When NbP (I41md) is calculated with PET-OMAD-S (machine-learned potential), the Debye temperature from elastic constants is 497.4 K.
When rhombohedral aluminium carbide (R-3m) is calculated with r²SCAN, the calculated minimum vertical band gap is 2.386 eV.
We ran r²SCAN on La2Rh4CuNiB2 (I4/mmm) and found that its ρ is 9.148 g/cm³, its average nearest-neighbor distance is 2.269 angstrom, its length of lattice vector a is 6.042 angstrom, its c is 8.287 angstrom and its mean bond length between the Cu site and its 2 nearest neighbours is 2.117 angstrom.
When Nb2AlN (P6_3/mmc) is calculated with LDA, the average volume per atom is 13.7 Å3/atom.
When HfZrTa2Se8 (C2/m) is calculated with r²SCAN (remark: doubtful: it includes the strain energy of another functional's geometry), the E_form is -1.20 eV atom⁻¹.
We ran GGA-PBEsol on LaScS3 (Cmcm) (remark: doubtful) and found that its static relative permittivity is 21.6.
We ran LDA on Cs2AgRhCl6 (P-3m1) and found that its calculated Eg is 1.21 eV.
When SrMgAuSiGe (C222_1) is calculated with r2SCAN+SOC, the E_form is -0.57 eV atom⁻¹.
We ran PET-OMat-S (machine-learned potential) on Rb4Li2BiSb (Amm2) (+3% uniaxial strain parallel to [001]) and found that its frequency of the lowest Γ-point optical mode (negative values denote imaginary frequencies) is 37.35 cm^-1.
We ran r²SCAN on BeZn2STe2 (Imm2) and found that its static relative permittivity is 10.7.
When Fr3Cs3H2Cl4 (C2/m) is calculated with r²SCAN, the frequency of the lowest Γ-point optical mode (negative values denote imaginary frequencies) is 24.91 cm^-1, the average electronic part of the relative permittivity is 2.528 and the zero-frequency electronic refractive index (directional average) is 1.590.
We ran PET-OMAD-S (machine-learned potential) on NbMo7 (Cmmm) and found that its B0 is 246 GPa.
When TiPt6Pd (P4/mmm) (+2% biaxial strain in the (001) plane, other dimensions held) is calculated with GGA-PBEsol, the N(E) within ~0.2 eV of EF is 0.972 states/eV per atom, the E_strained − E_unstrained is 20.01 meV atom⁻¹ and the average in-plane stress (tensile positive) is 10.13 GPa.
When ScSO (Cm) is calculated with optB88-vdW, the average volume per atom is 15.6 Å3/atom.
We ran GGA-PBEsol on ZnTlAlSe3Te (P1) (-1.5% biaxial strain parallel to (001), zero out-of-plane strain) and found that its E_strained − E_unstrained is 3.499 meV atom⁻¹ and its average in-plane stress (tensile positive) is -1.447 GPa.
When CsNaIn2Si2 (P4mm) is calculated with PET-MAD-S 1.6 (machine-learned potential) (remark: without LO-TO splitting), the highest optical phonon frequency at Γ is 263 cm^-1.
When CaMnBr5Cl (P1) is calculated with MS0 (remark: doubtful: it includes the strain energy of another functional's geometry), the E_form is -1.36 eV atom⁻¹.
We ran r²SCAN on Hg4SSe2Te (R3m) and found that its E_form is -0.21 eV atom⁻¹.
We ran r²SCAN on CaCuGe (P4/nmm) and found that its calculated Eg is 0.00 eV.
We ran GGA-PBEsol on Sr2SnGaSi (Pm) and found that its frequency of the lowest Γ-point optical mode (negative values denote imaginary frequencies) is 78.14 cm^-1.
When MnPt5 (P4/mmm) is calculated with MGGAC (remark: not the ground state), the net spin moment is 0.81 μB per atom.
When Hg2ZnSeTe2 (Imm2) is calculated with r2SCAN+D3(BJ)+SOC, the average volume per atom is 30.2 Å3/atom.
We ran GGA-PBEsol on InGaTe2 (I4/mcm) (-1.5% uniaxial strain along [100]) (remark: without LO-TO splitting) and found that its highest optical phonon frequency at Γ is 218 cm^-1.
When AgCu2Al2 (Cm) is calculated with r²SCAN, the ρ(300 K) is 8.4 micro-ohm cm.